First-principles data

PBEsol run on Fe2PCl, sheet finished: total magnetic moment per atom = 1.08 μ_B/atom
PET-OMat-S (machine-learned potential) run on FeMnPt6 in P4/mmm, under biaxial strain of -0.8% in the (100) plane finished: cell volume per atom = 14.9 Å³/atom